Computed values

r²SCAN with semicore states run on amorphous InGaZnO4 (cooled at 3 K/ps), Zn atom (bonded to 4 O at 1.86 to 2.12 Å), defect-free, quenched sample 1 (remark: such values missed their lab check; a learned potential made the glass) finished: ⁶⁷Zn quadrupole coupling constant (C_Q) = 34.3 MHz